With PBEsol, we obtain for zirconium solute at the Σ9 (114)[11̄0] coincidence-site-lattice symmetric tilt boundary in bcc molybdenum (one segregated atom for every 0.84 nm² of boundary) (remark: the same calculation in r2SCAN missed its lab check) a segregation energy at the most stable site, relative to a substitutional site in bulk Mo (negative = favorable segregation) of -1.42 eV.
With r²SCAN, we obtain for titanium at the coincidence-lattice interface of molybdenum (110) with the tantalum-terminated (0001) face of WC-type TaN (solute coverage 1 atom per 1.05 nm², 15:14 coincidence cell, 0.4° rotation, TaN strained 1.4% and -0.7%) (remark: not checked against measurements; an idealized interface, with no sites tried inside the TaN) a segregation energy at the most stable site, relative to a substitutional site in bulk Mo (negative = favorable segregation) of 0.12 eV.
Calculations on W at the coincidence boundary between Mo (110) and hexagonal wurtzite AlN (0001̄) terminated by N (solute coverage 1 atom per 0.84 nm², 6:5 coincidence cell, 19.5° rotation, AlN strained 1.4% and -0.6%) with PBEsol (remark: not checked against measurements; an idealized interface, with no sites tried inside the AlN) yield a segregation energy at the most stable site, relative to a substitutional site in bulk Mo (negative = favorable segregation) of 0.00 eV.
Calculations on Nb at the coincidence interface of Mo(001) with TiN(001) (one solute atom per 0.79 nm², matched at 8:9 surface cells, rotated by 45°, TiN strained by -0.7% and -0.7%) with r²SCAN (remark: not checked against measurements; an idealized interface, with no sites tried inside the TiN) yield a segregation energy at the most stable site, relative to a substitutional site in bulk Mo (negative = favorable segregation) of -0.58 eV.
With RPBE, we obtain for S at the Mo(110)/α-Al₂O₃(0001) coincidence interface with Al-terminated α-Al₂O₃ (solute coverage 1 atom per 0.77 nm², 11:4 coincidence cell, 7.1° rotation, Al₂O₃ strained 2.4% and -3.9%) (remark: not checked against measurements; an idealized interface, with no sites tried inside the Al2O3; the cell's two interfaces act on each other across the thin layer) a segregation energy at the most stable site, relative to a substitutional site in bulk Mo (negative = favorable segregation) of -2.45 eV.
With r²SCAN, we obtain for W at the Mo(110)/Ru(0001) coincidence interface (substituting on the most compressed Mo site, one solute atom per 1.05 nm², matched at 15:16 surface cells, rotated by 24.7°, Ru strained by 3% and 0.9%) (remark: not checked against measurements; an idealized interface, with no sites tried inside the Ru) a dopant or impurity segregation energy, bulk Mo substitutional site as zero (negative if trapped) of 0.03 eV.
With r²SCAN, we obtain for Cl at the coincidence interface of Mo(110) with bcc Ta(110) (substituting on the most compressed Mo site, one solute atom per 0.63 nm², matched at 9:8 surface cells, rotated by 19.5°, Ta strained by 1.1% and 1.1%) (remark: not checked against measurements; an idealized interface, with no sites tried inside the Ta; an atom of the conductor has entered the other material) a dopant or impurity segregation energy, bulk Mo substitutional site as zero (negative if trapped) of -0.08 eV.
With r²SCAN, we obtain for Ta at the Mo(110)/Si-terminated 3C-SiC(111) coincidence interface (most open Mo site, solute density 1/0.84 nm⁻², coincidence cell 6:5, twist 19.5°, ε(SiC) = 2.3%, 0.2%) (remark: not checked against measurements; an idealized interface, with no sites tried inside the SiC) a dopant or impurity segregation energy, bulk Mo substitutional site as zero (negative if trapped) of 0.03 eV.
Calculations on Mn at the coincidence interface of Mo(110) with O-terminated α-quartz SiO2(0001) (most stable interstitial site, one solute atom per 1.19 nm², matched at 17:6 surface cells, rotated by 4.7°, SiO2 strained by -0.9% and -4.3%) with r²SCAN (remark: not checked against measurements; an idealized interface, with no sites tried inside the SiO2; the partner has distorted) yield a dopant or impurity segregation energy, bulk Mo substitutional site as zero (negative if trapped) of -0.62 eV.
With r²SCAN, we obtain for Si at the Mo(110)/Ti(0001) coincidence interface (substituting on the most compressed Mo site, one solute atom per 1.05 nm², matched at 15:14 surface cells, rotated by 0.4°, Ti strained by 1.4% and -0.6%) (remark: not checked against measurements; an idealized interface, with no sites tried inside the Ti; the partner has distorted) a dopant or impurity segregation energy, bulk Mo substitutional site as zero (negative if trapped) of 0.16 eV.